α-quartz SiO2 (P3221), vanadium (V, which isn't a vacancy) on Si's site, charge +1 by r²SCAN → average Bader charge of 4 O atoms 1.7 Å from the defect center -1.19 e, average Bader charge of 4 Si atoms 3.2 Å from the defect center 3.23 e, average Bader charge of 2 O atoms 3.5 Å from the defect center -1.61 e, average Bader charge of 4 O atoms 3.6 Å from the defect center -1.62 e, Bader charge on a single O atom at 4.0 Å from the defect centre -1.61 e